{"compound": "4H-CSi", "system": "scandium dopant on a silicon site next to a carbon-on-silicon antisite defect, 4H polytype, charge -1, C1 symmetry, local vibrational mode: the 5th highest of 5, mostly of atoms other than the defect's C, in a phonon gap", "method": "r²SCAN", "remark": "its lab check passed, but had no case like this", "Δω_harm (¹²C→¹³C at defect C) [cm-1]": -1.4}
{"compound": "hafnium silicide (HfSi2)", "space_group": "Cmcm", "system": "(110) facet, C49 structure, axes c < a < b, 17.7 Å slab, cut between atomic planes 0.70 Å apart, with Si outermost on both sides, reconstructed in a cell of 3.64 × 15.05 Å, on one of the slab's two faces, for the Si atom 0.49 Å below the outermost atom", "method": "r²SCAN", "remark": "r2SCAN probably overstates the clean faces' magnetism; may depend on the slab's thickness; the slab may have begun to change phase, so it may depend on the thickness", "Bader charge [e]": -0.87, "closest Si–Si separation [Å]": 2.358, "site-resolved magnetic moment [μ_B]": 0.00}
{"compound": "beta-Ga2O3", "system": "lithium dopant on a gallium site next to an indium dopant on a gallium site, charge -1, spin 1/2, on the Ga site with 4 O at a mean 1.84 Å and the Ga site with 6 O at a mean 2.00 Å, about C1 symmetry, nucleus: Ga with 4 O at 1.78 to 1.88 Å, 3.23 Å from the atom with the most spin", "method": "DD-PBE0 on HSE06 geometries", "∫(ρ↑ − ρ↓) dV over the atom's Voronoi cell [electrons]": -0.001}
{"compound": "alpha-Al2O3", "space_group": "R-3c", "system": "gallium dopant on an aluminum site next to a carbon dopant on an oxygen site, charge 0, spin 1, about C1 symmetry, nucleus: Al with 5 O at 1.82 to 2.05 Å and 1 C at 2.13 Å, 2.13 Å from the atom with the most spin", "method": "PBEsol on HSE06 geometries", "²⁷Al quadrupolar coupling constant [MHz]": 3.31, "∫(ρ↑ − ρ↓) dV over the atom's Voronoi cell [electrons]": 0.064}
{"compound": "Al(dmap)Cl adsorbed on Al-terminated Ni2Al3(10-11)", "system": "dmap: 1-dimethylamino-2-propoxide", "method": "rev-vdW-DF2", "nearest-neighbor distance from adsorbate Al to surface Al [Å]": 2.51, "minimum adsorbate–surface O–Al distance [Å]": 1.93, "largest C-C bond length inside the adsorbate [Å]": 1.53, "intramolecular Al–O bond length of the adsorbed species [Å]": 1.87, "intramolecular C–O bond length of the adsorbed species [Å]": 1.45, "intramolecular Al–N bond length of the adsorbed species [Å]": 2.08}
{"compound": "an O vacancy holding one H in amorphous In-Si oxide (In:Si = 14:1)", "system": "mean over sites, Fermi level at the conduction band minimum, against ½O2 and ½H2", "method": "HSE06 (relaxed in HSE06)", "remark": "a learned potential made the glass; not checked against measurements", "energy of formation for charge state +1 [eV]": 2.64}
{"compound": "galena (PbS)", "system": "gold interstitial", "method": "r2SCAN+rVV10", "shortest Au–S separation, defect charge +1 [Å]": 2.31}
{"compound": "amorphous Ga-Zn mixed oxide with a molar Ga-to-Zn ratio of 5:1", "system": "O atom (bonded to 2 Ga and 1 Zn; 3.82 Å from the defect) at interstitial H (charge -1; as a hydroxyl; nearest metals Ga at 2.3 Å, Ga at 2.5 Å, Ga at 2.6 Å, Zn at 2.7 Å and Ga at 2.9 Å)", "method": "LAK on r2SCAN geometries", "remark": "such values missed their lab check; a learned potential made the glass; metals trap two of the electrons", "oxygen-17 quadrupolar coupling C_Q [MHz]": 4.51}
{"compound": "a-InGaZnO4 (6.9 OH/nm²)", "system": "band of the bend of OH bonded to Ga and In (the lower in wavenumber of 2 such; one mode per cell) at the reacting site after the step O-H* + SiH3(NiPr2) → O-SiH3* + HNiPr2, 1.2 nm² cell", "method": "PBEsol", "remark": "not checked against measurements; one small patch, and a learned potential made the glass; the product may have lower forms; less sure, as it couples to atoms that were held; rough, from few k-points", "per-cell infrared absorption intensity summed over x and y in the surface plane [km/mol]": 16}
{"compound": "gaseous MoCl5(thf)⁻", "system": "triplet, anion of: pentachloro(tetrahydrofuran)molybdenum", "method": "ωB97X-D3(BJ)", "largest angle subtended at Mo by Cl and O [°]": 180}
{"compound": "Ge(100)-(2×1), with one H on each dimer atom", "system": "band of the Ge-N stretch of N bonded to two C and Ge (mixed with the symmetric N-C stretch of CH3 bonded to N; one mode per cell) at the reacting site after the step Ge-H* + SiMe3(NMe2) → Ge-NMe2* + SiHMe3, 1.3 nm² cell", "method": "PBEsol", "remark": "not checked against measurements; the product may have lower forms", "out-of-plane IR intensity per cell [km/mol]": 6.5}
{"compound": "isolated Mo adatom on Al(111) whose top layer contains Ga at a fraction of 1/4", "method": "r2SCAN+rVV10", "remark": "not checked against measurements; the adatom is metastable, as it's lower once it enters or rearranges the surface; functionals disagree on its spin; the added element's arrangement is assumed", "activation energy for adatom hopping along the easiest direction [eV]": 0.143, "activation barrier for atomic exchange between the adatom and the surface layer [eV]": 0.071}
{"compound": "amorphous In-Zn mixed oxide with a molar In-to-Zn ratio of 2:1", "system": "O atom (bonded to 4 In; 2.72 Å from the defect) at interstitial H (charge -1; as H on metal; nearest metals In at 1.9 Å, In at 2.0 Å, In at 2.2 Å, In at 3.0 Å and Zn at 3.3 Å)", "method": "r²SCAN", "remark": "not checked against measurements; a learned potential made the glass; usually not the lowest form at this charge; includes a lasting rearrangement of the glass; without the cell's charged background, about 0.2 eV higher per unit of positive charge; with the core hole its sign may differ", "initial-state O 1s binding energy relative to the average for oxygen in the defect-free film [eV]": -0.37, "defect-induced initial-state shift in the O 1s binding energy of the same atom [eV]": 0.12}
{"compound": "amorphous Ga-Zn mixed oxide with a molar Ga-to-Zn ratio of 1:5", "system": "O atom (bonded to 1 Ga and 2 Zn; to 1 Ga and 3 Zn without the defect; 2.91 Å from the defect) at an O vacancy (charge +2; the missing O was bonded to 4 Zn; nearest metals Zn at 1.9 Å, Zn at 2.0 Å, Zn at 2.3 Å, Zn at 2.4 Å and Ga at 2.9 Å)", "method": "r²SCAN", "remark": "such values missed their lab check; a learned potential made the glass", "oxygen-17 quadrupolar coupling C_Q [MHz]": 4.89, "quadrupole asymmetry parameter η": 0.29}
{"compound": "near-interface Si dangling bond (back bonds: 2 Si, 1 O) in HfSiO4 on Si(001)", "system": "0.7 Å into the Si from interface 1, the upper (001) face of Si against HfSiO4, total charge 0, reaction: Si-H + HF → Si-F + H2", "method": "r²SCAN", "remark": "one path at one site in one model; not checked against measurements", "E_TS − E_IS [eV]": 0.48, "reverse barrier [eV]": 1.48, "total-energy change from initial to final state [eV]": -1.00}
{"compound": "fluorinated (001) surface of monoclinic HfO2 with a bridging F coverage of 7.6 nm⁻²", "system": "C atom (in C5HF6O2; bonded to O and 2 C; one of 2 alike) of reacted hexafluoroacetylacetone (enol) (split into C5HF6O2 (on Hf) and H (on O)), coverage 0.95 per nm²", "method": "HSE06 ΔSCF on r2SCAN+rVV10 geometries", "remark": "not checked against measurements; one of several forms of this termination; the surface is metastable, as it has a lower form; other products may be lower; less sure, as electrons probably drifted into a level that the hole pulls down", "core-level C 1s binding-energy shift (relative to C bonded to O and 2 C in gaseous Hhfac, a mean over 2 such atoms) [eV]": -1.04}
{"compound": "IrO2", "space_group": "P42/mnm", "system": "N trapped at a vacancy of O, N next to 3 Ir and 1 O", "method": "r²SCAN", "minimum N-Ir distance [Å]": 1.89, "minimum N-O distance [Å]": 2.43, "N–vacancy distance (vacancy on the nearest ideal O site) [Å]": 0.01}
{"compound": "MoSi2", "space_group": "I4/mmm", "system": "cleavage through a sheet of Sn on Si sites in the (001) plane, C11b structure, 2.44 Sn per nm² or 1 per 4 primitive cells of the plane, neutral cell, cut between atomic planes 1.33 Å apart, with Si outermost on both sides, with Sn on the relaxed surface after cleaving", "method": "r²SCAN", "vacuum work function (of the face with Sn) [eV]": 4.46}
{"compound": "CH3NCCH adsorbed on Al/Cu-terminated θ-CuAl2(101)", "method": "optB88-vdW//rev-vdW-DF2", "remark": "the same calculation in rev-vdW-DF2 missed its lab check", "formation energy E_f with respect to gaseous CH4, NH3 and H2 [eV]": 3.67}
{"compound": "zirconium boride (ZrB2)", "space_group": "P6/mmm", "system": "rhenium dopant on a zirconium site, rich limits set by the pure elements or spontaneous vacancies, ignoring other compounds", "method": "optB86b-vdW on r2SCAN geometries", "remark": "not checked against measurements; may not be converged with the cell's size", "solution energy of Re under Zr-rich conditions, relative to bulk Re [eV]": 3.94, "solution energy of Re under B-rich conditions, relative to bulk Re [eV]": 0.78}
{"compound": "amorphous Ga-Zn mixed oxide with a molar Ga-to-Zn ratio of 1:2", "system": "O atom (neighbours Ga at 1.86 Å (which has 4 O), Zn at 2.02 Å (3 O), Zn at 2.03 Å (5 O), Zn at 2.15 Å (4 O); 2.67 Å from the defect) at an O vacancy (charge 0; the missing O was bonded to 1 Ga and 3 Zn; nearest metals Zn at 1.5 Å, Ga at 1.7 Å, Zn at 2.2 Å, Zn at 2.2 Å and Zn at 3.3 Å)", "method": "LAK on r2SCAN geometries", "remark": "such values missed their lab check; a learned potential made the glass", "oxygen-17 quadrupolar coupling C_Q [MHz]": 3.23, "quadrupole asymmetry parameter η": 0.63}
{"compound": "wurtzite AlN", "space_group": "P63mc", "system": "Ga on Al's site next to S on N's site, charge -1, atom: S with 3 Al at 2.21 to 2.24 Å and 1 Ga at 2.44 Å, part of the defect", "method": "r2SCAN ΔSCF", "remark": "such values missed their lab check, which had only other elements", "S 2p XPS chemical shift vs. S on the N site (q = +1) [eV]": -1.22, "initial-state S 2p binding-energy shift with respect to the S_N defect with charge +1 [eV]": -1.07, "S 2p XPS shift due to final-state effects (referenced to sulfur substituting for nitrogen in the +1 charge state) [eV]": -0.15}
{"compound": "diamond cubic Si", "space_group": "Fd-3m", "system": "Zr on Si's site, neutral, Zr relaxed off the site", "method": "PBEsol (partly with r2SCAN force constants) + T-matrix", "remark": "not checked against measurements; from a small supercell, whose images affect the defect strongly", "ν_res, lowest resonant scattering frequency of phonons, sharp or broad, from phase shifts [THz]": 2.4}
{"compound": "gallium phosphide (GaP)", "system": "technetium dopant on a gallium site, charge 0", "method": "r²SCAN", "q_Bader(P) averaged over 4 atoms 2.3 Å from the defect center [e]": -0.67, "q_Bader(Ga) averaged over 9 atoms 3.8 Å from the defect center [e]": 0.78, "q_Bader(Ga) averaged over 3 atoms 3.9 Å from the defect center [e]": 0.78}
{"compound": "gadolinium-doped Hf0.75Zr0.25O2 in the polar Pca2_1 phase, Gd on 6.25% of cation sites with compensating V_O on 1.56% of O sites", "system": "stress-free, one quasi-random Hf23Zr7Gd2O63 cell, uniform polarization reversal with oxygen crossing the cation planes, through Pbcm", "method": "r2SCAN+rVV10", "remark": "this method missed its lab check; real films switch at far lower fields", "E_c,int from the path's maximum slope, forward direction [MV/cm]": 17.9, "intrinsic coercive field from the maximum slope of the switching path, backward [MV/cm]": 16.9}
{"compound": "TaCl5* → TaCl4* + Cl* on the Si-terminated TaSi2(10-12) surface with 6.5 CH3/nm² preadsorbed", "system": "1.53 nm² cell", "method": "RPBE//rev-vdW-DF2", "remark": "the surface itself rearranges; the layer rearranges into a higher form than its reference, and a lower one may exist; getting through the layer probably has a higher barrier; no saddle, and the path may rise further; the reactant is unbound in this method, so this means little", "forward barrier on the proposed reaction coordinate, measured from the adsorbed reactant [eV]": 2.74}
{"compound": "CuInP2S6-type monolayer of CuBiP2Se6 in its polar form", "system": "the polar form is taken with its dipole pointing up, in an applied vertical field D/ε0, positive upward, atoms held fixed", "method": "LDA", "remark": "not checked against measurements", "calculated energy band gap for an external field strength of 2 V/nm [eV]": 1.272}
{"compound": "H-covered 4H-SiC(11-20)", "system": "neutral O atom on C's site, 1.07 nm² cell", "method": "HSE06-D3(BJ)//r2SCAN+rVV10", "remark": "r2SCAN+rVV10 missed its lab check; its electronic state is in doubt; the dopant has lost some of that site's bonds", "segregation energy from the fifth atomic layer to the top atomic layer, with that site's H gone to the gas as ½ H2 (negative if favourable) [eV]": -1.50}
{"compound": "O diffusion in the Mo bulk", "method": "rev-vdW-DF2", "remark": "the same calculation in r2SCAN missed its lab check; the path in the bulk is nearly flat, and its top is unsure", "Q = E_f + E_m (E_f = 0 if no defect must form) [eV]": 0.07}
{"compound": "bond scission of adsorbed C2H6 that gives C2H5* and H* on rhodium (100)", "method": "harmonic transition-state theory on RPBE//rev-vdW-DF2", "lg(k_rev/s⁻¹) at 300 °C, site-normalised, unit coverages": 9.2, "log10 of the reactive uptake coefficient per gas-surface collision at T = 300 °C": -9.3}
{"compound": "S adsorbate on a stepped Ru(10-15) slab", "system": "1.0 S atoms/nm², most stable site", "method": "rev-vdW-DF2", "maximum relaxation distance of any host atom [Å]": 0.04, "elastic strain energy stored in the host lattice [eV]": 0.07}
{"compound": "reaction Zr(CH3O)(MeCp)2(CH3)* → Zr(CH3O)(MeCp)(CH3)* + (MeCp)* on Al-terminated D023-ZrAl3(110)", "method": "RPBE//rev-vdW-DF2", "remark": "this method puts whole depositions too far uphill", "reaction energy E_rxn, non-interacting separate adsorbates [eV]": -0.54}